With r2SCAN+rVV10, we obtain for SiAs₄Te₇ [P3̄m1] an average volume per atom of 27.5 A^3/atom.